[PBEsol] Ga5AlN6 (P31m), neutral N vacancy (site 1 of 3), 36-atom cell (remark: doubtful: the moment doesn't fit the electron count, so bands are partly filled on this k-mesh): net spin magnetisation per cell = 0.554 μ_B, highest spin moment of any atom = 0.047 μ_B
[PBEsol] HfSn2SiO8 (Cmmm), phosphorus dopant on an oxygen site (next to 1 Si), 1 in 16: net spin magnetisation per cell = 0.999 μ_B, highest spin moment of any atom = 0.365 μ_B